{"compound": "non-crystalline InGaZnO4", "system": "O atom (bonded to 1 In and 2 Ga; 3.89 Å from the defect) at interstitial H (charge +1; as a hydroxyl; nearest metals Zn at 2.3 Å, Ga at 2.4 Å, Zn at 2.8 Å, In at 3.0 Å and Ga at 3.1 Å)", "method": "DFT (r2SCAN)", "remark": "such values missed their lab check; a learned potential made the glass; the structure isn't a minimum in HSE06; includes a lasting rearrangement of the glass", "quadrupole coupling C_Q of ¹⁷O [MHz]": 6.02, "field-gradient asymmetry η": 0.51}
{"compound": "amorphous InZnO_x (In/Zn = 1/3)", "system": "O atom (bonded to 2 In and 2 Zn; 3.23 Å from the defect) at interstitial H (charge +1; as a hydroxyl; nearest metals Zn at 2.5 Å, In at 2.6 Å, Zn at 2.6 Å, Zn at 2.6 Å and Zn at 2.6 Å)", "method": "DFT (r2SCAN)", "remark": "such values missed their lab check; a learned potential made the glass", "quadrupole coupling C_Q of ¹⁷O [MHz]": 2.35, "field-gradient asymmetry η": 0.17}
{"compound": "amorphous In-Ga-Zn oxide (In:Ga:Zn = 1:3:2)", "system": "O atom (bonded to 1 In, 1 Ga and 2 Zn; 2.45 Å from the defect) at an O vacancy holding one H (charge -1; as H on metal; the missing O was bonded to 3 Ga and 1 Zn; nearest metals Ga at 2.0 Å, Ga at 2.2 Å, Ga at 2.4 Å, Zn at 2.4 Å and Ga at 3.0 Å)", "method": "DFT (r2SCAN)", "remark": "such values missed their lab check; a learned potential made the glass; it may ionize in a larger cell; metals trap two of the electrons, and in HSE06 such forms are almost never as stable as charge +1; includes a lasting rearrangement of the glass", "quadrupole coupling C_Q of ¹⁷O [MHz]": 1.42, "field-gradient asymmetry η": 0.87}
{"compound": "amorphous InZnO_x (In/Zn = 2/1)", "system": "O atom (bonded to 3 In; 3.10 Å from the defect) at an O vacancy holding one H (charge -1; as H on metal; the missing O was bonded to 3 In and 1 Zn; nearest metals In at 1.8 Å, In at 2.0 Å, Zn at 2.1 Å, In at 3.2 Å and In at 3.4 Å)", "method": "HSE06 on r2SCAN geometries", "remark": "such values missed their lab check; a learned potential made the glass; it may ionize in a larger cell; metals trap two of the electrons, and in HSE06 such forms are almost never as stable as charge +1; includes a lasting rearrangement of the glass", "quadrupole coupling C_Q of ¹⁷O [MHz]": 5.66}